Relaxed structures from a DFT study of As on Al's site near the interface of Al2O3 on cation-terminated In0.5Ga0.5As(001)

They can include metastable forms and reference structures, such as a clean host or a free molecule. Learned potentials proposed many of the starting structures, and made any amorphous part.

A periodic cell (Al57As49Ga28H2In28O98), relaxed in r2SCAN:
262
Lattice="11.849 0 0 0 11.7451 0 0.4268 0.5867 31.418" pbc="T T T"
In 6.531 5.668 0.048
In 0.502 0.119 0.122
Ga 9.101 3.141 0.106
O 7.889 10.63 0.167
Ga 2.695 3.318 0.271
In 11.421 6.644 0.306
In 6.13 0.094 0.469
Ga 2.933 9.187 0.897
Ga 8.981 9.308 0.887
As 4.397 4.767 1.53
As 7.659 1.832 1.67
As 10.266 4.724 1.667
As 1.558 7.486 1.846
As 7.547 7.494 1.77
As 1.707 1.693 1.864
As 10.566 10.802 1.914
As 4.441 10.657 2.032
In 0.061 3.246 3.135
In 5.939 3.293 3.089
Ga 9.032 0.393 3.239
Ga 3.115 6.1 3.204
Ga 8.899 6.09 3.255
In 6.016 8.988 3.305
In 0.1 9.131 3.34
Ga 3.026 0.368 3.425
As 1.704 4.656 4.644
As 7.654 10.565 4.634
As 4.483 1.823 4.731
As 10.322 1.865 4.722
As 7.535 4.651 4.701
As 4.345 7.614 4.737
As 10.31 7.588 4.684
As 1.702 10.567 4.809
In 6.054 0.266 6.143
In 0.11 6.146 6.126
Ga 8.972 9.094 6.137
In 11.899 0.333 6.168
Ga 3.054 3.238 6.165
Ga 8.934 3.25 6.19
In 5.988 6.159 6.173
Ga 3.041 9.099 6.238
As 1.682 1.776 7.625
As 7.606 1.751 7.645
As 4.396 4.696 7.638
As 10.336 4.706 7.616
As 1.661 7.621 7.646
As 7.594 7.65 7.613
As 4.434 10.577 7.638
As 10.317 10.567 7.609
Ga 3.043 0.297 9.079
Ga 8.972 0.28 9.095
In 6 3.23 9.098
In 11.917 3.225 9.1
Ga 3.036 6.156 9.087
Ga 8.976 6.182 9.062
In 6 9.095 9.116
In 11.897 9.099 9.09
As 1.656 4.724 10.548
As 7.617 4.72 10.532
As 1.65 10.58 10.528
As 10.337 1.739 10.569
As 4.395 1.767 10.551
As 4.407 7.589 10.557
As 10.325 7.61 10.563
As 7.611 10.561 10.559
Ga 2.984 9.056 11.943
In 6.041 0.331 12.001
Ga 3.019 3.254 11.978
Ga 8.98 3.255 11.995
Ga 8.95 9.067 12.015
In 11.927 0.274 12.065
In 6.043 6.165 12.053
In 11.926 6.161 12.064
As 4.375 10.535 13.305
As 7.62 1.831 13.466
As 1.64 1.856 13.468
As 4.414 4.67 13.46
As 10.334 4.68 13.525
As 7.639 7.612 13.547
As 1.634 7.677 13.522
As 10.31 10.5 13.479
Ga 3.054 0.284 14.703
In 5.98 9.189 14.834
Ga 8.971 0.297 14.857
Ga 3.046 6.158 14.867
In 5.961 3.205 14.991
In 11.874 3.231 15.078
Ga 9.049 6.148 15.064
In 11.744 8.968 15.073
As 1.58 10.712 16.147
As 4.509 1.435 16.29
As 4.461 7.625 16.292
As 7.469 10.757 16.283
As 1.801 4.679 16.41
As 10.347 1.584 16.471
As 7.66 4.55 16.474
As 10.423 7.405 16.725
Ga 2.909 9.133 17.379
Ga 8.773 9.07 17.44
Ga 3.054 2.85 17.551
In 6.388 6.47 17.626
In 0.414 0.474 17.963
Ga 8.87 2.83 17.976
O 1.557 8.067 18.142
In 6.098 0.366 18.242
O 7.361 8.15 18.321
In 1.066 6.079 18.486
O 1.619 2.098 18.554
O 7.888 1.439 18.873
O 4.26 3.367 18.876
H 9.624 3.696 19.012
O 2.839 10.092 19.074
O 8.772 10.105 19.089
O 3.061 6.013 19.545
O 5.7 6.069 19.531
O 4.403 0.739 19.61
Al 1.4 9.036 19.594
O 5.757 10.253 19.645
Al 4.401 4.892 19.698
Al 7.231 9.258 19.709
O 11.529 9.251 19.84
O 0.727 4.522 19.879
O 11.745 11.653 19.902
Al 1.198 2.86 20.09
Al 10.226 10.534 20.088
Al 4.088 10.821 20.139
Al 4.425 2.321 20.551
O 11.96 6.925 20.572
Al 8.119 1.356 20.667
O 6.36 2.254 20.849
O 11.532 2.364 20.838
O 2.36 8.399 20.955
O 2.604 2.839 21.13
Al 6.246 6.624 21.138
Al 3.104 6.85 21.072
O 9.642 12.095 21.052
O 7.213 8.184 21.164
O 4.627 4.104 21.27
Al 0.524 5.457 21.343
O 8.771 2.906 21.43
Al 11.077 8.279 21.36
O 9.638 9.459 21.396
O 7.336 5.32 21.488
Al 11.513 0.695 21.565
Al 7.117 3.64 21.735
O 3.271 10.677 21.818
O 7.401 11.94 21.906
Al 10.43 3.196 21.95
O 4.634 6.872 21.955
O 2.186 5.675 22.099
O 4.397 1.303 22.173
O 10.99 4.85 22.269
O 1.285 0.861 22.412
Al 3.145 4.057 22.436
O 9.923 7.344 22.498
Al 8.522 8.498 22.451
O 0.391 9.038 22.536
Al 2.213 9.303 22.492
Al 6.082 1.198 22.556
Al 2.969 0.45 22.78
Al 9.033 11.444 22.788
O 10.907 11.397 23.004
O 11.078 2.338 23.333
O 6.739 2.801 23.278
Al 10.283 5.971 23.499
O 1.656 3.719 23.619
O 2.93 8.104 23.628
O 8.561 9.902 23.638
O 4.241 4.747 23.714
Al 1.067 2.03 23.8
Al 3.816 6.542 23.786
Al 11.847 10.202 23.834
As 7.087 5.924 23.932
O 7.627 7.644 23.91
O 8.922 1.107 23.955
O 1.811 10.307 24.104
O 8.887 5.133 24.226
O 6.221 0.557 24.344
O 2.852 1.305 24.352
Al 7.44 1.813 24.543
O 11.749 6.3 24.47
Al 1.213 5.064 24.744
O 5.189 6.864 24.846
Al 10.363 1.679 24.936
Al 2.422 8.96 25.108
Al 8.22 8.95 25.129
O 12.137 1.419 25.263
Al 4.988 4.731 25.33
O 2.66 5.9 25.265
O 11.035 9.552 25.255
O 6.383 9.588 25.393
O 6.808 4.927 25.465
O 9.494 7.555 25.577
Al 11.418 7.746 25.717
O 10.271 3.384 25.823
Al 8.573 4.159 25.79
Al 6.125 11.294 25.815
Al 3.728 1.496 25.888
O 7.864 2.544 26.03
O 4.635 3.081 26.008
Al 5.391 8.24 25.956
O 1.261 8.281 26.217
O 9.781 0.517 26.314
O 1.061 4.288 26.344
O 3.722 8.816 26.265
O 4.62 11.841 26.521
O 8.62 9.716 26.711
Al 10.319 10.516 26.721
Al 0.781 1.038 26.869
O 4.508 5.39 26.992
O 2.431 1.494 27.135
Al 11.45 3.665 27.137
Al 2.616 5.099 27.072
O 11.154 6.573 27.091
Al 9.392 6.679 27.103
O 6.567 7.527 27.123
O 12.126 11.167 27.1
O 6.987 12.066 27.206
O 8.757 5.069 27.315
Al 8.478 1.308 27.396
Al 2.609 8.105 27.628
Al 4.862 3.68 27.799
O 11.581 2.059 27.901
O 1.927 6.46 28.021
Al 7.63 8.88 28.056
Al 5.597 6.373 28.17
O 10.828 9.458 28.236
O 3.105 3.801 28.263
O 4.173 7.598 28.446
O 6.043 9.762 28.448
Al 5.449 12.089 28.355
O 4.938 2.088 28.487
O 8.694 2.699 28.534
O 6.256 4.659 28.531
Al 12.117 6.215 28.492
O 8.856 7.498 28.499
O 11.776 4.497 28.725
O 1.97 9.513 28.729
Al 12.233 10.393 28.65
Al 3.107 1.937 28.78
Al 7.993 4.259 28.767
O 9.277 12.097 28.866
O 3.732 11.889 29.143
Al 10.664 1.351 29.283
Al 9.985 8.5 29.491
Al 5.207 8.607 29.457
O 8.438 9.547 29.534
O 11.426 7.198 29.712
O 6.202 7.162 29.776
Al 3.037 10.478 29.793
Al 8.108 11.206 29.826
O 11.802 11.736 29.768
O 6.541 12.046 29.846
O 1.736 2.109 29.939
Al 0.671 3.531 30.051
O 8.334 4.783 30.47
O 10.912 2.667 30.581
O 4.2 9.403 30.624
H 4.154 3.23 30.728
O 1.521 4.643 31.094
O 10.455 8.844 31.203
O 2.161 10.789 31.282

A periodic cell (Al57As49Ga28H2In28O98), relaxed in r2SCAN:
262
Lattice="11.849 0 0 0 11.7451 0 0.4268 0.5867 31.418" pbc="T T T"
In 0.461 0.123 0.111
In 6.545 5.647 0.066
Ga 9.127 3.147 0.158
O 7.864 10.631 0.164
Ga 2.694 3.268 0.278
In 11.404 6.686 0.338
In 6.121 0.117 0.462
Ga 2.923 9.219 0.893
Ga 8.968 9.327 0.896
As 4.395 4.748 1.524
As 7.658 1.834 1.688
As 10.284 4.742 1.696
As 1.566 7.505 1.849
As 7.552 7.493 1.775
As 1.686 1.672 1.877
As 10.555 10.808 1.93
As 4.442 10.673 2.034
In 0.072 3.249 3.15
In 5.937 3.294 3.099
Ga 3.12 6.101 3.192
Ga 9.026 0.398 3.257
Ga 8.901 6.097 3.271
In 6.014 8.995 3.298
In 0.099 9.139 3.347
Ga 3.022 0.369 3.433
As 1.713 4.665 4.647
As 7.65 10.565 4.64
As 4.481 1.825 4.737
As 10.322 1.872 4.73
As 7.534 4.654 4.708
As 4.346 7.617 4.73
As 10.313 7.595 4.692
As 1.703 10.569 4.817
In 6.053 0.269 6.145
In 0.116 6.15 6.126
Ga 8.974 9.099 6.14
In 11.901 0.339 6.169
Ga 3.059 3.245 6.166
Ga 8.936 3.256 6.196
In 5.99 6.168 6.169
Ga 3.045 9.098 6.237
As 1.687 1.782 7.624
As 7.608 1.753 7.646
As 4.402 4.703 7.636
As 10.341 4.71 7.616
As 1.668 7.622 7.647
As 7.597 7.653 7.612
As 4.436 10.577 7.638
As 10.32 10.572 7.609
Ga 3.047 0.301 9.073
Ga 8.976 0.284 9.092
In 6.006 3.237 9.093
In 11.922 3.229 9.097
Ga 3.043 6.159 9.085
Ga 8.981 6.187 9.058
In 6.005 9.099 9.112
In 11.902 9.103 9.084
As 4.4 1.772 10.541
As 1.663 4.727 10.541
As 7.624 4.724 10.527
As 1.656 10.583 10.522
As 10.343 1.741 10.563
As 4.416 7.592 10.554
As 10.331 7.616 10.556
As 7.617 10.563 10.555
Ga 2.992 9.059 11.932
In 6.047 0.338 11.987
Ga 3.025 3.256 11.968
Ga 8.986 3.257 11.985
In 6.054 6.17 12.048
Ga 8.958 9.071 12.009
In 11.932 0.275 12.056
In 11.933 6.167 12.05
As 4.381 10.542 13.29
As 4.423 4.671 13.447
As 7.628 1.831 13.455
As 1.647 1.856 13.455
As 10.348 4.679 13.507
As 7.653 7.616 13.544
As 1.641 7.68 13.508
As 10.317 10.504 13.475
Ga 3.06 0.286 14.689
Ga 3.049 6.156 14.846
In 5.993 9.204 14.816
Ga 8.978 0.303 14.852
In 5.969 3.205 14.976
Ga 9.066 6.139 15.046
In 11.884 3.231 15.062
In 11.763 8.976 15.061
As 1.585 10.725 16.141
As 4.515 1.436 16.274
As 4.462 7.641 16.258
As 7.479 10.764 16.28
As 7.678 4.548 16.448
As 1.804 4.683 16.388
As 10.352 1.593 16.464
As 10.438 7.408 16.709
Ga 2.92 9.145 17.361
Ga 8.793 9.081 17.434
Ga 3.05 2.846 17.528
In 6.409 6.495 17.549
In 0.405 0.477 17.964
Ga 8.877 2.836 17.973
O 1.559 8.091 18.123
In 6.102 0.383 18.238
O 7.376 8.16 18.308
In 0.994 6.108 18.423
O 1.622 2.096 18.537
O 4.269 3.347 18.846
O 7.898 1.443 18.873
H 9.624 3.709 19.007
O 2.857 10.108 19.059
O 8.791 10.12 19.083
O 3.09 6.022 19.413
O 5.753 6.024 19.446
O 4.415 0.748 19.611
Al 4.419 4.889 19.625
Al 1.401 9.076 19.563
O 5.772 10.259 19.644
Al 7.254 9.276 19.695
O 0.699 4.526 19.812
O 11.537 9.267 19.832
O 11.754 11.664 19.912
Al 1.194 2.875 20.062
Al 10.237 10.54 20.099
Al 4.103 10.83 20.134
Al 4.42 2.341 20.544
O 11.908 6.921 20.508
Al 8.131 1.355 20.667
O 6.364 2.272 20.846
O 11.541 2.37 20.83
Al 3.076 6.851 20.929
O 2.344 8.406 20.92
Al 6.335 6.618 21.013
O 2.593 2.864 21.113
O 7.26 8.177 21.129
O 9.652 12.09 21.069
O 4.61 4.145 21.224
Al 0.49 5.459 21.28
Al 11.082 8.274 21.347
O 8.787 2.901 21.423
O 9.649 9.44 21.391
O 7.368 5.316 21.456
Al 11.522 0.706 21.584
Al 7.145 3.643 21.726
O 4.683 6.979 21.756
O 3.282 10.676 21.814
Al 10.443 3.199 21.948
O 2.162 5.687 21.95
O 7.404 11.949 21.903
O 4.399 1.321 22.163
O 10.996 4.852 22.263
O 1.298 0.86 22.416
Al 3.113 4.137 22.386
Al 6.087 1.22 22.546
O 9.958 7.339 22.531
Al 8.541 8.476 22.459
O 0.401 9.02 22.527
Al 2.217 9.296 22.473
Al 2.983 0.46 22.777
Al 9.032 11.45 22.805
O 10.913 11.385 23.023
O 11.095 2.324 23.318
O 6.754 2.819 23.269
Al 10.319 5.959 23.533
Al 4.155 6.744 23.466
O 1.686 3.738 23.635
O 4.201 4.956 23.6
O 2.989 8.083 23.589
O 8.564 9.893 23.637
Al 1.092 2.036 23.808
Al 11.855 10.175 23.838
O 7.616 7.626 23.903
O 8.917 1.125 23.96
As 7.103 5.862 23.963
O 1.825 10.26 24.098
O 8.886 5.109 24.221
O 6.222 0.571 24.326
O 2.851 1.309 24.351
Al 7.43 1.834 24.55
O 11.807 6.249 24.509
Al 10.371 1.678 24.93
Al 1.267 5 24.858
O 5.129 6.922 24.895
Al 2.456 8.919 25.095
Al 8.209 8.927 25.121
O 12.143 1.434 25.27
O 11.067 9.52 25.27
Al 4.614 4.982 25.373
O 6.372 9.594 25.402
O 6.773 4.998 25.488
O 2.776 5.606 25.524
O 9.512 7.514 25.555
Al 11.443 7.713 25.726
O 10.22 3.357 25.819
Al 8.525 4.163 25.804
Al 6.109 11.31 25.795
Al 3.711 1.563 25.894
O 4.517 3.206 25.985
Al 5.381 8.275 26.036
O 7.809 2.549 26.063
O 1.307 8.193 26.188
O 9.78 0.5 26.298
O 3.715 8.856 26.294
O 0.972 4.253 26.449
O 4.617 11.892 26.497
O 8.634 9.684 26.701
Al 10.328 10.501 26.721
Al 0.768 1.062 26.889
O 2.42 1.519 27.15
O 11.157 6.591 27.126
Al 9.397 6.677 27.105
O 12.12 11.181 27.11
Al 11.338 3.66 27.191
O 4.531 5.431 27.161
O 6.581 7.535 27.153
O 6.988 12.05 27.19
Al 2.562 5.043 27.253
O 8.805 5.047 27.332
Al 8.484 1.283 27.38
Al 2.604 8.098 27.659
Al 4.901 3.707 27.784
O 11.546 2.054 27.925
O 1.902 6.464 28.13
Al 7.641 8.876 28.058
Al 5.644 6.372 28.229
O 10.827 9.456 28.246
Al 5.452 12.101 28.333
O 4.958 2.094 28.432
O 3.133 3.781 28.368
O 8.826 2.678 28.539
Al 12.078 6.208 28.547
O 8.858 7.492 28.502
O 4.18 7.643 28.462
O 6.059 9.772 28.453
O 6.332 4.633 28.563
O 1.949 9.528 28.734
Al 12.21 10.42 28.672
Al 3.121 1.939 28.793
Al 8.058 4.229 28.792
O 11.714 4.494 28.787
O 9.238 12.06 28.846
O 3.744 11.9 29.137
Al 10.574 1.386 29.285
Al 9.981 8.499 29.504
Al 5.215 8.63 29.476
O 8.428 9.529 29.55
O 6.199 7.173 29.814
O 11.378 7.192 29.755
Al 3.032 10.493 29.784
Al 8.076 11.187 29.824
O 11.736 11.755 29.78
O 6.531 12.065 29.838
O 1.728 2.087 29.947
Al 0.656 3.506 30.072
O 8.372 4.765 30.494
O 10.903 2.65 30.628
O 4.203 9.437 30.631
H 4.172 3.143 30.777
O 1.53 4.606 31.108
O 10.457 8.881 31.214
O 2.149 10.809 31.269

A periodic cell (Al57As49Ga28H2In28O98), relaxed in r2SCAN:
262
Lattice="11.849 0 0 0 11.7451 0 0.4268 0.5867 31.418" pbc="T T T"
In 0.498 0.13 0.102
Ga 9.105 3.162 0.111
O 7.923 10.639 0.144
Ga 2.696 3.313 0.266
In 11.459 6.601 0.309
In 6.145 0.068 0.446
Ga 2.931 9.156 0.827
Ga 8.99 9.296 0.886
As 4.405 4.742 1.524
As 7.658 1.821 1.649
As 10.266 4.716 1.677
As 7.529 7.467 1.714
As 1.577 7.475 1.833
As 1.712 1.677 1.852
As 10.573 10.792 1.909
As 4.441 10.616 1.982
In 0.059 3.218 3.133
In 5.941 3.266 3.083
Ga 9.031 0.373 3.228
Ga 3.127 6.084 3.194
Ga 8.88 6.083 3.232
In 6.011 8.955 3.275
In 0.101 9.114 3.326
Ga 3.03 0.33 3.396
As 1.71 4.633 4.625
As 7.649 10.535 4.61
As 4.483 1.786 4.711
As 10.32 1.838 4.717
As 7.535 4.631 4.688
As 4.353 7.589 4.731
As 10.306 7.566 4.661
As 1.707 10.54 4.795
In 6.053 0.232 6.128
Ga 3.053 3.203 6.147
In 0.108 6.118 6.102
Ga 8.97 9.069 6.12
In 11.9 0.3 6.16
Ga 8.933 3.228 6.182
In 5.99 6.128 6.17
Ga 3.04 9.068 6.23
As 1.684 1.744 7.614
As 7.603 1.72 7.631
As 4.395 4.657 7.627
As 10.345 4.677 7.601
As 1.656 7.584 7.632
As 7.599 7.622 7.603
As 4.435 10.544 7.625
As 10.315 10.534 7.6
Ga 8.988 6.153 9.048
Ga 8.967 0.249 9.087
Ga 3.044 0.258 9.068
In 5.995 3.188 9.095
In 11.915 3.189 9.092
Ga 3.031 6.115 9.077
In 5.998 9.062 9.106
In 11.888 9.055 9.084
As 4.396 1.715 10.55
As 1.659 4.676 10.544
As 7.637 4.677 10.504
As 4.402 7.552 10.542
As 1.653 10.533 10.511
As 10.338 1.7 10.561
As 10.32 7.574 10.573
As 7.602 10.53 10.551
Ga 2.983 9.016 11.94
In 6.036 0.284 12.019
Ga 3.015 3.194 11.979
Ga 8.98 3.216 11.992
In 6.07 6.133 12.007
Ga 8.934 9.041 12.019
In 11.929 11.965 12.047
In 11.935 6.116 12.063
As 4.362 10.489 13.324
As 4.472 4.608 13.4
As 1.634 1.779 13.476
As 7.628 1.788 13.471
As 10.331 4.645 13.523
As 1.635 7.64 13.523
As 7.605 7.593 13.544
As 10.304 10.472 13.474
Ga 3.136 6.127 14.776
Ga 3.019 11.94 14.753
In 5.949 9.15 14.884
Ga 8.976 12.008 14.882
In 5.964 3.15 15.002
Ga 9.03 6.133 15.04
In 11.799 3.107 15.064
In 11.708 8.924 15.074
As 1.975 4.437 16.176
As 1.555 10.61 16.203
As 4.55 1.328 16.306
As 4.409 7.574 16.336
As 7.463 10.737 16.304
As 7.665 4.526 16.452
As 10.336 1.509 16.562
As 10.387 7.364 16.715
Ga 2.864 9.069 17.532
Ga 8.776 9.061 17.456
Ga 3.14 2.72 17.608
In 6.413 6.467 17.601
In 0.481 0.395 18.043
Ga 8.846 2.838 18.008
In 1.53 5.825 18.195
O 1.476 7.899 18.197
In 6.118 0.342 18.299
O 7.356 8.155 18.354
O 1.615 2.115 18.579
O 4.287 3.342 18.942
O 7.81 1.522 18.968
O 3.086 10.067 19.004
H 9.586 3.705 19.055
O 8.758 10.14 19.11
O 5.947 5.886 19.526
O 3.242 6.023 19.493
O 4.435 0.77 19.693
Al 4.545 4.867 19.744
Al 7.261 9.287 19.731
O 5.853 10.339 19.717
O 0.757 4.654 19.765
Al 0.923 8.415 19.755
O 11.274 9.267 19.872
O 11.702 11.695 19.972
Al 1.155 2.956 20.069
Al 10.147 10.659 20.129
Al 4.133 10.814 20.149
Al 4.362 2.332 20.634
O 11.893 7.12 20.679
Al 8.075 1.443 20.758
O 11.494 2.494 20.844
O 2.292 8.37 20.898
Al 3.195 6.895 21.03
O 9.611 0.479 21.076
O 6.349 2.302 21.07
O 2.554 2.932 21.126
Al 6.344 6.654 21.109
Al 0.517 5.575 21.241
O 7.28 8.225 21.182
O 4.618 4.118 21.352
Al 10.897 8.431 21.501
Al 11.485 0.818 21.59
O 8.719 2.969 21.583
O 9.528 9.705 21.571
O 7.324 5.391 21.746
O 4.743 7.036 21.723
O 3.281 10.648 21.813
Al 7.11 3.724 21.914
Al 10.403 3.317 22.019
O 2.173 5.73 21.981
O 7.378 11.96 21.961
O 4.319 1.296 22.242
O 11.005 4.971 22.16
O 1.279 0.932 22.401
Al 3.063 4.175 22.406
Al 2.184 9.292 22.416
O 0.345 9.14 22.535
Al 6.006 1.146 22.582
O 9.821 7.453 22.558
Al 8.421 8.603 22.567
Al 9.028 11.436 22.786
Al 2.9 12.112 22.835
O 10.887 11.513 23.047
O 11.115 2.408 23.336
O 6.494 2.96 23.526
Al 10.225 5.991 23.46
O 2.85 8.111 23.641
O 1.658 3.798 23.653
Al 1.093 2.086 23.807
O 4.175 4.864 23.76
O 8.496 9.989 23.773
Al 11.843 10.315 23.836
O 8.909 1.192 23.923
As 6.415 6.444 24.024
O 7.555 7.762 24.015
O 1.827 10.434 24.009
O 9.109 4.881 24.12
Al 3.661 6.59 24.211
O 6.217 0.591 24.361
O 2.832 1.302 24.377
O 11.714 6.357 24.429
Al 7.458 1.817 24.594
Al 5.407 3.975 24.683
Al 1.114 5.098 24.801
Al 10.397 1.686 24.905
O 5.095 7.276 25.016
Al 2.385 9.117 25.059
O 12.162 1.391 25.244
O 6.718 5.083 25.24
Al 8.146 9.009 25.24
O 11.046 9.616 25.241
O 2.514 5.992 25.385
O 6.37 9.657 25.549
O 9.49 7.609 25.578
Al 8.715 4.193 25.66
Al 11.397 7.789 25.667
Al 6.137 11.351 25.848
Al 3.69 1.429 25.908
O 4.719 2.936 25.911
O 10.323 3.299 25.874
O 7.846 2.654 26.033
O 1.241 8.351 26.147
O 9.777 0.525 26.268
O 3.605 9.165 26.258
O 1.047 4.31 26.384
Al 5.299 8.533 26.469
O 4.637 11.849 26.576
Al 10.335 10.535 26.738
O 8.658 9.739 26.792
Al 0.77 1.053 26.875
O 4.496 5.393 27.048
Al 2.671 5.165 27.1
O 11.185 6.626 27.069
Al 9.414 6.694 27.076
O 6.742 7.489 27.094
O 12.1 11.191 27.126
O 2.427 1.469 27.156
Al 11.46 3.664 27.178
O 8.815 5.064 27.222
O 6.999 12.166 27.194
Al 8.535 1.324 27.367
Al 2.535 8.225 27.53
Al 4.883 3.724 27.666
O 11.616 2.069 27.934
Al 5.731 6.268 27.998
O 1.964 6.555 28.048
O 4.29 7.757 28.046
Al 7.713 8.811 28.076
O 3.098 3.783 28.199
O 10.831 9.475 28.28
O 6.055 9.622 28.293
Al 5.453 12.206 28.347
O 6.391 4.578 28.372
O 4.95 2.166 28.462
O 8.922 2.684 28.528
Al 12.144 6.25 28.471
O 8.925 7.448 28.538
Al 8.105 4.228 28.684
O 11.778 4.535 28.744
O 1.948 9.573 28.709
Al 12.202 10.451 28.698
Al 3.114 2.002 28.781
O 9.272 12.061 28.822
O 3.772 11.947 29.163
Al 10.578 1.442 29.269
Al 5.186 8.533 29.364
Al 10.032 8.473 29.523
O 8.414 9.489 29.583
O 6.048 7.024 29.701
O 11.465 7.203 29.721
Al 3.055 10.515 29.742
Al 8.131 11.172 29.808
O 11.745 11.798 29.789
O 6.543 11.98 29.808
O 1.751 2.147 29.953
Al 0.669 3.556 30.063
O 8.352 4.755 30.411
O 4.177 9.346 30.514
O 10.914 2.704 30.604
H 4.151 3.249 30.701
O 1.527 4.669 31.105
O 10.485 8.828 31.229
O 2.178 10.799 31.236
In 6.934 6.201 31.397
